Computed values

HfTiSiGe [Pmmm]; GGA-PBE; near-Fermi-level density of states (DOS, window half-width ≈ 0.2 eV): 0.534 states/eV per atom; average v_F: 3.829 10⁵ m/s
ReSeTe, sheet; revPBE; near-Fermi-level density of states (DOS, window half-width ≈ 0.2 eV): 0.334 states/eV per atom
MnAs [P6_3/mmc]; r²SCAN; near-Fermi-level density of states (DOS, window half-width ≈ 0.2 eV): 0.468 states/eV per atom; average v_F: 4.591 10⁵ m/s; DOS spin polarization near E_F: -7.32 %; maximum spin magnetic moment on a single atom: 3.129 Bohr magnetons [expt.: ordered moment = 3.5 μB (NiAs type, powder, for Mn, 130 K, magnetic form factor extrapolated to zero scattering vector, neutron diffraction)]
ordered ReS0.5Se1.5 [P3m1]; r²SCAN+rVV10; near-Fermi-level density of states (DOS, window half-width ≈ 0.2 eV): 0.690 states/eV per atom